Computed values

- the bcc W(110) / 4 atomic planes of hcp Ti(0001) / bcc W(110) junction, listed from the bottom up, matched at 15:14:15 surface cells, strained by up to 1.3%, close-packed rows parallel: r²SCAN (remark: an idealized interface) interlayer spacing (between the lower W and the Ti) 2.29 Å, shortest W-Ti distance (between the lower W and the Ti) 2.68 Å
- the hcp Ru(0001) / fcc Ir(111) junction, listed from the bottom up, strained by up to 0.3%, each crystal's close-packed rows turned from the last one's by 22°: r²SCAN (remark: an idealized interface) interlayer spacing (between the lower Ru and the upper Ir) 2.15 Å, shortest Ru-Ir distance (between the lower Ru and the upper Ir) 2.62 Å
- the C54 TiSi2(001) / 4 atomic planes of Mo2N (fcc metal with ordered N in half of its octahedral holes)(001) / C54 TiSi2(001) junction, listed from the bottom up, matched at 7:8:7 surface cells, strained by up to 2%, each crystal's close-packed rows turned from the last one's by 14° then 14°, with a the shortest axis and c the longest: r²SCAN (remark: an idealized interface) interlayer spacing (between the lower TiSi2 and the Mo2N) 2.28 Å, shortest Si-N distance (between the lower TiSi2 and the Mo2N) 2.94 Å, shortest Si-Mo distance (between the lower TiSi2 and the Mo2N) 2.42 Å, shortest Ti-N distance (between the lower TiSi2 and the Mo2N) 2.15 Å, shortest Ti-Mo distance (between the lower TiSi2 and the Mo2N) 2.63 Å
- Si-terminated fluorite CoSi2(111) / CsCl-type IrAl(110) junction, listed from the bottom up, strained by up to 2.3%, each crystal's close-packed rows turned from the last one's by 9°: r²SCAN (remark: an idealized interface) interlayer spacing (between the lower CoSi2 and the upper IrAl) 2.09 Å, shortest Si-Al distance (between the lower CoSi2 and the upper IrAl) 2.41 Å, shortest Si-Ir distance (between the lower CoSi2 and the upper IrAl) 2.31 Å, shortest Co-Al distance (between the lower CoSi2 and the upper IrAl) 2.61 Å, shortest Co-Ir distance (between the lower CoSi2 and the upper IrAl) 2.76 Å
- the hcp Ru(0001) / Al-terminated θ-CuAl2(110) junction, listed from the bottom up, matched at 3:1 surface cells, strained by up to 2.3%, close-packed rows parallel: r²SCAN (remark: an idealized interface) interlayer spacing (between the lower Ru and the upper CuAl2) 1.77 Å, shortest Ru-Al distance (between the lower Ru and the upper CuAl2) 2.46 Å, shortest Ru-Cu distance (between the lower Ru and the upper CuAl2) 2.67 Å